Calculated properties

With WC, we obtain for Y2InGaO6 in #187 (under uniaxial strain of -1% in the [1-100] direction) a hole eff. mass (directional harmonic avg.) of 1.164 m₀. With PBE, we obtain for Pb2SSe in Pmm2 (remark: doubtful) a hole eff. mass (directional harmonic avg.) of 0.131 m₀.